{"formula": "atomic I adsorbed on Si-terminated TaSi2(10-12) precovered with 11.8 Si per nm²", "case": "cell cross-section 1.53 nm^2", "xc": "optB88-vdW//rev-vdW-DF2", "remark": "the same calculation in rev-vdW-DF2 missed its lab check on clean surfaces; the surface itself rearranges", "change in adsorption energy relative to the clean surface (positive = weaker binding) [eV]": 0.10}